Computed values

1. Ca9In2O12 (space group P-1): r²SCAN density 4.07 g/cm³, energy above competing phases 38 meV/atom, cohesive energy 5.40 eV/atom